{"compound": "reaction Rh(Me-amd)(CO)2* → Rh(Me-amd)(CO)* + CO* on Rh(111) precovered with 10.2 Si per nm²", "system": "1.57 nm² cell, Me-amd: N,N'-dimethylacetamidinate", "method": "optB88-vdW//rev-vdW-DF2", "remark": "the same calculation in rev-vdW-DF2 missed its lab check on clean surfaces' barriers; the surface itself rearranges; the barrier may be too high, as the path starts above the reactants' lowest state", "barrier height from the adsorbed reactant to the transition state [eV]": 0.95}
{"compound": "the reaction MoF6* → MoF5* + F* on Mo(110) precovered with 23.2 B per nm²", "system": "1.12 nm² cell", "method": "optB88-vdW//rev-vdW-DF2", "remark": "the same calculation in rev-vdW-DF2 missed its lab check on clean surfaces' barriers; only an estimate, as no saddle converged", "barrier height from the adsorbed reactant to the transition state [eV]": 0.19}
{"compound": "the reaction IrF6* → IrF5* + F* on Ir(100)", "method": "RPBE//rev-vdW-DF2", "barrier height from the adsorbed reactant to the transition state [eV]": 0.04, "saddle-point energy with respect to the gaseous reactant [eV]": -1.00}
{"compound": "reaction Ni(CH2CHCH2)(Cp)* → Ni(Cp)* + CH2CHCH2* on Al/Ni-terminated NiAl(110) precovered with 5.3 CH3 per nm²", "system": "simulation cell of 0.94 nm² in the surface plane", "method": "RPBE//rev-vdW-DF2", "remark": "DFT didn't follow the whole path; the reactant is unbound in this method, so this means little", "barrier height from the adsorbed reactant to the transition state [eV]": 1.72}
{"compound": "decomposition of surface-bound HCOOH to surface-bound CHOH and O on Ru(0001) with 4.9 coadsorbed C2H5 per nm²", "system": "simulation cell of 1.02 nm² in the surface plane", "method": "r2SCAN+rVV10//rev-vdW-DF2", "remark": "the same calculation in rev-vdW-DF2 missed its lab check on clean surfaces' barriers; the layer has a lower arrangement that the search missed; the barrier may be too high, as the path starts above the reactants' lowest state; the search may have missed a lower arrangement of the layer", "barrier height from the adsorbed reactant to the transition state [eV]": 1.17, "saddle-point energy with respect to the gaseous reactant [eV]": 0.28, "change in transition-state energy from the clean surface, with both energies relative to the gas [eV]": 0.75}